Simulation summary

The (100) surface of Ba2CrOsO6 (space group Fm-3m) was studied in r2SCAN (remark: may be polar), where its surface energy equals 1.32 J/m2.

Within r2SCAN, Zr₆Ti₂Re(2 0 1̄) surface (space group C2/m, no. 12) is found to have a surface energy of 1.91 J/m2.

Pb₂CrVO₇F (space group P2₁, no. 4) (temperature: 300) was studied in Boltzmann equation in the hybrid HSE06, where its mean width of the phonons, as a share of their frequency, in HSE06 at 300 K equals 13.2 %.

Within optB86b-vdW, Pt₃Zn₂Ga (space group Pmmm, no. 47) is found to have a volume of 14.5 Å³/atom.

Within r2SCAN, K8Ba4Y4Se11SI3Br (space group P21/m) is found to have a density of 3.96 g/cm³, an energy above competing phases of 70 meV/atom and a cohesive energy of 4.11 eV/atom.

Within r2SCAN, PtSnO₄ (space group P2/m, no. 10) is found to have a density of 9.10 g/cm³, an energy above competing phases of 27 meV/atom and a cohesive energy of 4.60 eV/atom.

Within r2SCAN, Reuss's bound at 300 K, ScCoC2 (space group P4/nmm) is found to have a Reuss bulk modulus at 300 K by r2SCAN of 206.6 GPa.

HgCdZn (space group I4mm) was studied in r2SCAN, where its volume equals 20.5 Å³/atom.

Within Boltzmann equation in r2SCAN, CsSnBi (space group P-4m2) is found to have a share of the lattice thermal conductivity that is tunnelling between modes at 300 K by the Boltzmann equation in r2SCAN of 16.99 %, a ratio of the best direction's lattice thermal conductivity to the worst's at 300 K by the Boltzmann equation in r2SCAN of 1.13, a lattice thermal conductivity in its worst direction at 300 K by the Boltzmann equation in r2SCAN of 0.20 W/(m K), a mean width of the phonons, as a share of their frequency, at 300 K by the Boltzmann equation in r2SCAN of 5.81 % and a mean lattice thermal conductivity in r2SCAN at 300 K of 0.21 W/(m K).

Cs2CoTeO6 (space group P-3m1) (temperature: 300) was studied in Boltzmann equation in the hybrid HSE06 (remark: without scattering by spins), where its mean lattice thermal conductivity in HSE06 at 300 K equals 4.58 W/(m K), its lattice thermal conductivity in its worst direction at 300 K by the Boltzmann equation in HSE06 equals 0.87 W/(m K) and its ratio of the best direction's lattice thermal conductivity to the worst's at 300 K by the Boltzmann equation in HSE06 equals 13.77.

Pb₃Cu₈ZnO₈ (space group C2, no. 5) was studied in r2SCAN+U, where its shear modulus equals 18 GPa and its Young's modulus equals 50 GPa.

Within r2SCAN, cuprite (Cu₂O) is found to have a formation energy of -0.47 eV/atom. Experiment gives it a formation enthalpy of -166.7 kJ/mol (cubic, 298 K).

Within r2SCAN, Mg₄Ni₆Ge₂AsO₁₆ (space group C2/m, no. 12) is found to have a formation energy of -1.83 eV/atom.

Within r2SCAN, YbNiSi₂ (space group Cmcm, no. 63) is found to have a magnetic moment of 0.00 μB/atom.

ZnWN2 (space group P3m1) was studied in HSE06, where its volume equals 10.5 Å³/atom.

Sr₄In₂S₅ (space group R3̄m, no. 166) was studied in HSE06, where its theoretical least direct gap equals 1.96 eV.

Within HSE06, Ge3TeSe2 (space group Pnma) is found to have a theoretical least direct gap of 1.09 eV.

orthorhombic Ba₂SiO₄(0 1 0) surface was studied in r2SCAN, where its surface energy equals 0.81 J/m2.

Within r2SCAN, CaInSn₂(2 1 1) surface (space group P4/mmm, no. 123) is found to have a surface energy of 0.52 J/m2.

Cs₂RbTaO₄ (space group R3̄, no. 148) was studied in PBE0, where its volume equals 25.9 Å³/atom.

Within Boltzmann equation in the hybrid HSE06, with V's mass set to 24.3, Mg₃VO₄ (space group Pm3̄m, no. 221) (temperature: 300, mass of: V, mass: 24.3) (remark: without scattering by spins) is found to have a lattice thermal conductivity along b at 300 K by the Boltzmann equation in HSE06, with one element's mass changed of 44.20 W/(m K) and a lattice thermal conductivity along c at 300 K by the Boltzmann equation in HSE06, with one element's mass changed of 44.20 W/(m K).

Within r2SCAN, ZnAl₂Si₄P₂S (space group R3m, no. 160) is found to have a formation energy of -0.44 eV/atom.

Within r2SCAN, BiBr₃ (space group R3̄c, no. 167) is found to have a bulk modulus of 19 GPa.

Si3As4O12 (space group C2) was studied in r2SCAN+rVV10, where its formation energy equals -2.07 eV/atom.